Hf<sub>0.5</sub>Zr<sub>0.5</sub>O<sub>2</sub>/SiO<sub>2</sub> gate stack on Si(001), Si atom (bonded to 2 O at 1.62 to 1.65 Å and 2 Si at 2.38 to 2.40 Å; 0.3 Å into the Si from the Si/SiO2 interface at the channel's lower face) in a stack by PBEsol ΔSCF on HSE06 geometries (remark: atoms' shifts narrowly missed their lab check; one small model of the interface; the frozen core made Si's shifts 12% too large in test molecules) => Si 2p XPS peak shift towards higher binding energy from the average position inside the elemental silicon 1.64 eV, initial-state component of the Si 2p chemical shift from the mean peak position inside the silicon 1.00 eV, final-state contribution to the Si 2p core-level shift relative to the mean line inside the silicon 0.64 eV
amorphous phase of In-Ga-Zn-O with 2:1:2 cation stoichiometry, Zn atom (bonded to 5 O; 3.77 Å from the defect) at interstitial H (charge +1; as a hydroxyl; nearest metals In at 2.5 Å, Ga at 2.7 Å, In at 2.7 Å, In at 2.9 Å and Ga at 2.9 Å) by r2SCAN (remark: such values missed their lab check; a learned potential made the glass) => ⁶⁷Zn NQCC (C_Q) 26.4 MHz, quadrupole asymmetry parameter η 0.53
cleavage of the Si–Si bond in the Si cluster model Si(SiH<sub>3</sub>)(OH)<sub>2</sub>-SiH<sub>3</sub> by aqueous NH<sub>2</sub>O⁻, 3 additional explicit water molecules, 1 M etchant, associative mechanism by ωB97M-V/SMD//B3LYP-D4 (remark: this method missed its lab check) => electronic energy change on forming the reactant complex from the isolated reactants -92.8 kJ mol⁻¹, electronic energy of the first transition state (Si-O bond formation) relative to the separated reactants -63.2 kJ mol⁻¹, electronic energy of INT1 (adduct) relative to the isolated reactants -77.5 kJ mol⁻¹, second-transition-state electronic energy ΔE measured from the isolated reactants (Si–Si bond scission) -63.8 kJ mol⁻¹, electronic energy of IM2 (bond cleaved, new group attached to the centre) with respect to the isolated reactants -83.8 kJ mol⁻¹, electronic energy of TS3 (H transfer) relative to the separated reactants -71.2 kJ mol⁻¹
bare Ru(0001) slab, Al atom (in CH3Al; bonded to C, and to 3 Ru of the surface) of reacted AlMe3 (split into CH3Al (on Ru) and 2 × CH3 (on Ru)), surface coverage 0.99 nm⁻² by r²SCAN+rVV10 (remark: other products may be lower) => length of the Al–C bond 1.95 Å, d<sub>min</sub>(Al_ads–Ru_surf) 2.51 Å, distance from Al to the farthest surface Ru atom bonded to it 2.59 Å, Δz above the uppermost heavy atom of the adsorbate-free surface 2.0 Å
SiF* → F* + Si* on Mo(111) by rev-vdW-DF2 (remark: not checked against measurements) => ΔE<sub>rxn</sub> (species adsorbed separately) -0.48 eV
W(110) (clean surface), MoCl5 adsorbed on a full inhibitor layer of 3-hexyne (bound by hexyne → C6H9* + ½ H2; 3.4 per nm²), 1.48 nm² surface unit cell by transition-state theory on r²SCAN+rVV10 (remark: not checked against measurements; each molecule is taken to wait as the bound ion; the adsorbed precursor is ionized, so this holds only at about one per cell; with estimated vibrations) => Arrhenius parameter E<sub>a</sub> of molecular desorption at 400 °C 1.41 eV, log10 of the prefactor of molecular desorption in s⁻¹ at 400 °C 16.8, common logarithm of k<sub>des</sub> in s⁻¹ for the molecularly adsorbed species leaving intact at 250 °C 3.2, common logarithm of k<sub>des</sub> in s⁻¹ for the molecularly adsorbed species leaving intact at 400 °C 6.3, common logarithm of k<sub>des</sub> in s⁻¹ for the molecularly adsorbed species leaving intact at 550 °C 8.2
InGaZnO4 (space group P2/m), Sb on Ga's site, with its cations ordered, net spin 0 μB at charge +2 and 1 μB at charge +1 by DD-r²SCAN (remark: one charge is never the lowest (negative U)) => total mass-weighted distortion ΔQ (+2/+1) 3.61 amu^½ Å, maximum atomic displacement between charge states +2 and +1 0.22 Å
amorphous oxide of In and Ga in the atomic ratio 1:5, O atom (bonded to 3 Ga at 1.82 to 2.01 Å), sample 2, generated by quenching, no defect introduced by r²SCAN with semicore states (remark: such values missed their lab check; a learned potential made the glass; the sign means little, as η is near 1) => ¹⁷O quadrupole coupling constant (C_Q) 4.40 MHz